Simulation summary

gaseous RuMe(CO)⁺ (triplet, cation of: carbonyl(methyl)ruthenium) was studied in ωB97X-D3(BJ), where its Hirshfeld partial charge on ruthenium equals 0.78 e, its methyl ligand charge (Hirshfeld) equals 0.09 e, its Hirshfeld charge on the CO ligand equals 0.13 e, its Hirshfeld ρs(Ru) equals 1.94, its Hirshfeld spin population on CH₃ equals 0.06 and its Hirshfeld ρs(CO ligand) equals 0.00. a free-standing (101) film of 5 cation layers cut from tetragonal (P42/nmc) ZrO2 (indexed on a 3.6 × 3.6 × 5.2 Å cell, with 4 HF taken up on each face per 45 Å² cell) was studied in one-shot HSE06 on r²SCAN+rVV10 orbitals and geometries (remark: not checked against measurements; sensitive to the arrangement of H; the k-mesh can miss a band edge), where its bulk-referenced electron affinity (average of the two surfaces) equals 2.33 eV. The reaction SiH2Cl2(g) → SiHCl2* + H* (dissociative adsorption) at the two atoms of one dimer (bare Si and bare Si) on clean Si(001)-2×1 with a single Ge atom immediately beneath the site (surface supercell of 2.36 nm²) was studied in rev-vdW-DF2//r²SCAN+rVV10 (remark: not checked against measurements), where its reactant adsorption energy (negative if bound) equals -0.46 eV and its energy of reaction, from isolated reactants to product equals -2.18 eV. Within optB88-vdW//r²SCAN+rVV10, MoCl5 adsorbed on a full inhibitor layer of (dimethylamino)trimethylsilane (bound by SiMe3(NMe2) + H* → SiC3H9* + C2H7N; 2.8 per nm²) on Cu native-oxide surrogate, Cu2O(100) with 5.6 bridging OH per square nanometer (supercell area of 1.43 nm²) (remark: not checked against measurements; its electronic state is in doubt; the adsorbed precursor is ionized, so this holds only at about one per cell) is found to have an adsorption energy for molecular (undissociated) adsorption, negative if favorable of -0.99 eV. the reaction AlH2(acac)* → AlH(acac)* + H* on Al/Ir-terminated IrAl(110) (acac: acetylacetonate) was studied in rev-vdW-DF2, where its Al–H distance in the transition state, breaking bond equals 2.80 Å, its modulus of the imaginary harmonic frequency of the transition structure on a rigid slab equals 417 cm-1, its Bader charge on the adsorbate in the transition state (net) equals 0.93 e and its E_ZPE(TS) − E_ZPE(IS) equals -0.06 eV. monoclinic P21/c ZrO2 with 6.25% cation-site Ca doping and 3.12% of O sites vacant for charge compensation (no applied stress, one SQS realization with cell contents Zr30Ca2O62) was studied in DFT-PBEsol, where its tr(ε^S)/3 (static, relative) equals 20.1, its ε_min^S (static, smallest principal value) equals 17.2, its intermediate principal component of the static permittivity tensor (clamped) equals 20.9 and its largest eigenvalue of the static dielectric tensor at fixed strain equals 22.2. an unsupported 6-cation-layer slab model of the rutile (P42/mnm) SnO2 (100) surface (2×1 slab, coverage of 2 HF per 30 Å² on each face) was studied in r²SCAN+rVV10 (remark: not checked against measurements), where its cation Bader charge averaged over cation layer 1 on both sides (layer 1 = outermost) equals 2.64 e, its cation Bader charge averaged over cation layer 2 on both sides (layer 1 = outermost) equals 2.60 e and its cation Bader charge averaged over cation layer 3 on both sides (layer 1 = outermost) equals 2.60 e. the aqueous cleavage of the Sb-O bond of Sb(OH)2-OSb(OH)2 (a cluster model of the native oxide of a III-V compound of Sb) by HF with H3O⁺ (reactants plus 3 explicit H2O, preformed etchant complex conc. 1 M, associative mechanism) was studied in PBE0-D3(BJ)/SMD//B3LYP-D4 (remark: this method missed its lab check; no saddle was found, so a constrained structure stands in for it), where its Gibbs free energy difference ΔG at 25 °C of transition state 1 (Sb-F formation accompanied by H transfer) with respect to the sum of the isolated reactants equals 18.4 kJ mol⁻¹ and its ΔG(TS3, Sb–O cleavage) vs. separated reactants at 25 °C equals -7.0 kJ mol⁻¹. Within ωB97X-D3(BJ), the gas-phase adduct of HfCl4 with HCOOH preceding protonolysis to Hf(HCOO)Cl3 and HCl (singlet spin state) is found to have a d(H–Cl) for the bond formed by the reaction of 2.10 Å and a Mayer bond order (MBO) of the H–Cl bond created during the reaction of 0.14. Within r²SCAN+rVV10, wurtzite-type AlN with zinc substituted on 8.33% and silicon on 8.33% of the cation sites (σ = 0, Al40Zn4Si4N48 SQS (one configuration), lowest path found for P reversal of 48 f.u., no constraint on the path) is found to have a transition-state cell volume normalized per cation site of 21.17 Å3, a c/a ratio at the transition state of 1.625 and a theoretical band gap (at the transition state) of 3.55 eV. An In atom (with a share of the trapped electrons; neighbours O at 2.08, 2.12, 2.25 and 2.31 Å; nearest metal In at 2.93 Å; 2.76 Å from the defect) at interstitial H (charge -1; as a hydroxyl; nearest metals Zn at 2.4 Å, Ga at 2.5 Å, Ga at 2.6 Å, In at 2.8 Å and Ga at 2.8 Å) in amorphous In-Ga-Zn-O (In:Ga:Zn = 2:1:2) was studied in r²SCAN ΔSCF (remark: not checked against measurements; a learned potential made the glass; the structure isn't a minimum in HSE06; it may ionize in a larger cell; metals trap two of the electrons, and in HSE06 such forms are almost never as stable as charge +1; includes a lasting rearrangement of the glass; without the cell's charged background, about 0.2 eV higher per unit of positive charge), where its indium 3d core-level binding energy minus its mean value in the film without defects equals -0.38 eV. Bi on Ga's site in GaAl7N8 in Cm (an ordered alloy) was studied in r²SCAN with HSE06 band edges (remark: spin-orbit coupling matters here, and is left out; a charge may not be stable; the host's gap may be too narrow), where its (−1/−2) CTL above the VBM equals 5.15 eV and its (−1/−2) CTL below the CBM equals 0.08 eV. the gas-phase abstraction Ir(EtCp)(chd) + OH → Ir(cyclo[CH2CHCHCHCHCH])(EtCp) + H2O (chd: 1,3-cyclohexadiene) was studied in PW6B95-D3(BJ)//ωB97X-D3(BJ) (remark: the same calculation in ωB97M-V missed its lab check on transition metals' reaction enthalpies), where its enthalpy of reaction at 298 K equals -119.6 kJ mol⁻¹. Within harmonic transition-state theory on optB88-vdW//rev-vdW-DF2, the elementary step *SiCl3OC(CH3)(CHC(CH3)(O)) → *acac + *SiCl3 over RuSi(110) (CsCl-type, Ru/Si-terminated) (acac: acetylacetonate) (remark: the same calculation in rev-vdW-DF2 missed its lab check on barriers; a lower, chelated state may have been missed; DFT didn't follow the whole path) is found to have a log10 k_fwd (s⁻¹) at 200 °C of 4.5, a log10 k_fwd (s⁻¹) at 300 °C of 5.9 and a log10 k_fwd (s⁻¹) at 400 °C of 6.9. A primary O recoil in hafnium oxide (monoclinic baddeleyite structure, axes a < b < c, β = 99°, bonded to 4 Hf, 192-atom cell at 0 K, kicked along [0.17 -1 0.28], 30° from pointing at a bonded neighbour, on a line that passes 1.1 Å from the Hf atom 1.9 Å ahead, one trajectory after a recoil of 35.7 eV) was studied in RPBE on r²SCAN geometries (remark: not checked against measurements), where its trajectory maximum of E_pot − E_pot(perfect crystal) equals 23.35 eV. Rh(111) with Pt in a quarter of its top layer was studied in RPBE (remark: the added element's arrangement is assumed), where its work function φ equals 5.08 eV.